DFT results

According to PBE0, monoclinic CaTe₂O₅ [No. 14] (remark: of the electrons alone, at long wavelengths) has a refraction index of 1.81 and a birefringence of 0.153.

According to r2SCAN meta-GGA, perovskite NdScO₃ has an electronic contribution to the dielectric constant of 4.53.